Simulation summary

Within r2SCAN meta-GGA, V solute at the Σ7(21-30)[0001] STGB in hcp Ru (substituting on the most open Ru site, one solute atom per 0.61 nm²) (remark: this method missed its lab check) is found to have a segregation energy from a substitutional site in bulk Ru (negative if bound) of -0.22 eV.